DFT results

1. HfReS2Se2 (#164): HSE (remark: doubtful: it includes the strain energy of another functional's geometry) formation energy -0.9 eV per atom
2. AuBi4Pd3Sr2 (#115): MS-B86bl (remark: doubtful: it includes the strain energy of another functional's geometry) formation energy -0.6 eV per atom